DFT results

Ba3Cu2Al7 (R-3m, #166); r²SCAN; Ba 5p orbital occupancy per atom: 5.9; occupied Ba 5p band center relative to the Fermi level: -13.41 eV; Cu 3d orbital occupancy per atom: 9.7; occupied Cu 3d band center relative to the Fermi level: -3.37 eV; Al 3p orbital occupancy per atom: 2.5; occupied Al 3p band center relative to the Fermi level: -2.48 eV
Pu2RuPt3Si4 (P-4m2, #115); r²SCAN; Pu 6d orbital occupancy per atom: 2.6; occupied Pu 6d band center relative to the Fermi level: -3.68 eV; Pu 5f orbital occupancy per atom: 5.3; occupied Pu 5f band center relative to the Fermi level: -1.22 eV; Ru 4d orbital occupancy per atom: 7.5; occupied Ru 4d band center relative to the Fermi level: -2.65 eV
Ca2RuAuN (P4/mmm, #123); r²SCAN; absolute value of the nuclear quadrupole coupling constant of ruthenium: 277 MHz; highest ν_NQR(Ru): 83.0 MHz; Vzz(N): -5.49 ×10²¹ V/m²; ηQ(N): 0.00; absolute value of the nuclear quadrupole coupling constant of nitrogen: 2.71 MHz; highest ν_NQR(N): 2.03 MHz
CaAu2F8 (P4/mcc, #124); r²SCAN; calculated bandgap energy: 2.64 eV
Hf2ZrN4 (Cmcm); GW (G0W0 from HSE06); calculated bandgap energy: 0.90 eV
ZrCuSn (P63/mmc); r²SCAN; density of states at the Fermi energy including spin-orbit interaction: 0.33 per eV per atom
LaAl5 (Cmmm, #65); r²SCAN; ρ: 3.78 g/cc
antiperovskite Y3SnC; r²SCAN; real dielectric function ε1(633 nm): 5.6; ε2 at 633 nm: 16
Sc3Pd12Sn (P4/mmm, #123); r²SCAN; Sn 5p orbital occupancy per atom: 2.4; occupied Sn 5p band center relative to the Fermi level: -4.29 eV
Mg4Pd3Zn (P4/mmm, #123); r²SCAN; rigidity modulus: 35.0 GPa; modulus of elasticity: 92.7 GPa; Poisson's ratio ν: 0.32; ρ: 6.22 g/cc; bulk modulus −V(∂P/∂V): 87.5 GPa; Ranganathan–Ostoja-Starzewski anisotropy index: 3.7
K4La3CeS8 (R-3m); r2SCAN+rVV10; Bader partial charge averaged over K sites: 0.81 e; Bader partial charge averaged over La sites: 1.92 e; Bader partial charge averaged over Ce sites: 1.89 e; Bader partial charge averaged over S sites: -1.36 e
RhPtZn4Si2 (P-6m2, #187); r²SCAN (remark: metallic, and in good metals electrons carry most of the heat); bulk/shear modulus ratio: 2.50; longitudinal speed of sound: 5.16 km/s; transverse elastic wave velocity vt: 2.64 km/s; average sound velocity: 2.95 km/s; Debye temperature θD: 359 K; minimal lattice thermal conductivity (k_min): 0.97 W m⁻¹ K⁻¹